DFT results

According to vdW-DF-cx, CaSn2O5 (C2/c) has a mean electron mass of 0.29 m_e.
According to LDA, Bi₃SbO₂S₄ (Cm, no. 8) (remark: doubtful) has a mean electron mass of 0.30 m_e.